{"formula": "Ba2HfOS3", "sg": "Immm, #71", "case": "substitutional P on the S site (next to 1 Hf), substitution level 1/15", "xc": "r2SCAN+rVV10", "remark": "doubtful: it includes the strain energy of another functional's geometry", "substitution energy E_sub [eV]": 3.3}
{"formula": "TaSiTe", "sg": "P4/nmm", "case": "Se substituting for Te, 1 in 8", "xc": "DFT-LDA", "remark": "doubtful: it includes the strain energy of another functional's geometry", "substitution energy E_sub [eV]": -0.6}
{"formula": "CuSb3Sr2Zn2", "sg": "P63/mmc, #194", "case": "substitutional Hg on the Cu site, substitution level 1/6", "xc": "GGA-PBEsol", "substitution energy E_sub [eV]": 0.5}
{"formula": "A15 Nb3Sn", "sg": "Pm-3n", "case": "Ag substituting for Sn, 1 in 8", "xc": "GGA-PBEsol", "substitution energy E_sub [eV]": 1.8}
{"formula": "B2Ca3PdPt6", "sg": "C2/m, #12", "case": "substitutional Al on the Pt site, substitution level 1/18", "xc": "r²SCAN", "substitution energy E_sub [eV]": 0.5}
{"formula": "B2IrO6Rh", "sg": "R-3, #148", "case": "substitutional Pb on the Ir site, substitution level 1/4", "xc": "r²SCAN", "substitution energy E_sub [eV]": 0.3}
{"formula": "Bi3Se4", "sg": "R-3m, #166", "case": "substitutional Ti on the Bi site (site 1 of 2), substitution level 1/12", "xc": "DFT-LDA", "remark": "doubtful: it includes the strain energy of another functional's geometry", "substitution energy E_sub [eV]": -0.8}
{"formula": "Au2Pd9Zn", "sg": "P4/mmm, #123", "case": "substitutional Co on the Pd site (site 1 of 4), substitution level 1/18", "xc": "GGA-PBEsol", "substitution energy E_sub [eV]": 0.5}
{"formula": "AuH3Ti3", "sg": "Pm-3n, #223", "case": "substitutional Mo on the Ti site, substitution level 1/12", "xc": "r2SCAN+D3(BJ)-ATM", "substitution energy E_sub [eV]": 1.3}
{"formula": "AuCl2Cs4H", "sg": "P2/m, #10", "case": "substitutional S on the Cl site (site 1 of 2), substitution level 1/8", "xc": "GGA-PBEsol", "substitution energy E_sub [eV]": 3.2}
{"formula": "FeCo5", "sg": "P-62m", "case": "Cu substituting for Fe, 1 in 6", "xc": "r²SCAN", "remark": "doubtful", "substitution energy E_sub [eV]": -0.1}
{"formula": "Ti2Si2MoC5", "sg": "P3m1", "case": "Mg substituting for Ti (site 1 of 2), 1 in 8", "xc": "WC", "remark": "doubtful: it includes the strain energy of another functional's geometry", "substitution energy E_sub [eV]": 2.3}
{"formula": "N2ScZr", "sg": "P4/mmm, #123", "case": "substitutional Sb on the Sc site, substitution level 1/8", "xc": "rev-vdW-DF2", "remark": "doubtful: it includes the strain energy of another functional's geometry", "substitution energy E_sub [eV]": 7.6}
{"formula": "L12 TaIr3", "sg": "Pm-3m", "case": "Cd substituting for Ta, 1 in 8", "xc": "GGA-PBEsol", "remark": "doubtful", "substitution energy E_sub [eV]": 3.5}
{"formula": "AlB2-type B2Nb", "case": "substitutional Cu on the Nb site, substitution level 1/8", "xc": "GGA-PBEsol", "substitution energy E_sub [eV]": 3.2}
{"formula": "L12 Ni3Si", "case": "substitutional In on the Ni site, substitution level 1/24", "xc": "HSE", "substitution energy E_sub [eV]": 1.5}
{"formula": "Co12TaTiW2", "sg": "Amm2, #38", "case": "substitutional Hf on the W site (site 1 of 2), substitution level 1/4", "xc": "r²SCAN", "remark": "doubtful", "substitution energy E_sub [eV]": -0.7}
{"formula": "K4O4Sn", "sg": "P-1, #2", "case": "substitutional Sr on the K site (site 4 of 4), substitution level 1/16", "xc": "GGA-PBEsol", "substitution energy E_sub [eV]": -1.1}
{"formula": "Ge3Sr2Zn5", "sg": "Cmm2, #35", "case": "substitutional Li on the Zn site (next to 1 Ge and 4 Zn), substitution level 1/15", "xc": "r²SCAN", "substitution energy E_sub [eV]": 0.4}
{"formula": "O5Ta2", "sg": "Cmmm, #65", "case": "substitutional Gd on the Ta site, substitution level 1/12", "xc": "r²SCAN", "remark": "doubtful: it includes the strain energy of another functional's geometry", "substitution energy E_sub [eV]": 4.3}
{"formula": "Y3Ag3SnSe8", "sg": "R-3m", "case": "Pb substituting for Ag, 1 in 6", "xc": "GAM", "remark": "doubtful: it includes the strain energy of another functional's geometry", "substitution energy E_sub [eV]": -0.9}
{"formula": "SSc4Se5", "sg": "C2/m, #12", "case": "substitutional P on the Se site (site 1 of 3), substitution level 1/15", "xc": "HSE", "substitution energy E_sub [eV]": 2.1}
{"formula": "CuMgNiSc", "sg": "F-43m, #216", "case": "substitutional Hf on the Sc site, substitution level 1/8", "xc": "MACE-MPA-0 (machine-learned potential)", "substitution energy E_sub [eV]": 0.1}
{"formula": "BaPt2Zn4", "sg": "P42/mnm, #136", "case": "substitutional Ir on the Pt site, substitution level 1/8", "xc": "HSE", "substitution energy E_sub [eV]": 1.3}
{"formula": "Al3AsGa4Sb6", "sg": "Cm, #8", "case": "substitutional In on the Ga site (site 3 of 4), substitution level 1/12", "xc": "r²SCAN", "substitution energy E_sub [eV]": 0.1}
{"formula": "CaLaPdCu", "sg": "F-43m", "case": "Lu substituting for La, 1 in 8", "xc": "GGA-PBEsol", "remark": "doubtful", "substitution energy E_sub [eV]": -0.1}
{"formula": "HfZrN", "sg": "P3m1", "case": "F substituting for N, 1 in 9", "xc": "SevenNet-0 (machine-learned potential)", "substitution energy E_sub [eV]": 0.6}
{"formula": "NbSe8TiW2", "sg": "P-6m2, #187", "case": "substitutional Ta on the W site, substitution level 1/8", "xc": "r2SCAN+rVV10", "substitution energy E_sub [eV]": -1.0}
{"formula": "IrRh7", "sg": "Fm-3m, #225", "case": "substitutional Co on the Ir site, substitution level 1/4", "xc": "r²SCAN", "substitution energy E_sub [eV]": 0.2}
{"formula": "Y6As2PTe3", "sg": "P-1", "case": "Cl substituting for Te (site 2 of 2), 1 in 9", "xc": "HSE", "substitution energy E_sub [eV]": 0.3}
{"formula": "Ba2O9V3", "sg": "P21, #4", "case": "substitutional La on the Ba site (10-fold site), substitution level 1/4", "xc": "r²SCAN", "remark": "doubtful", "substitution energy E_sub [eV]": -1.6}
{"formula": "Ba3Fe2NbO9", "sg": "P-3m1, #164", "case": "substitutional Rh on the Fe site, substitution level 1/4", "xc": "mBEEF", "remark": "doubtful: it includes the strain energy of another functional's geometry", "substitution energy E_sub [eV]": 1.1}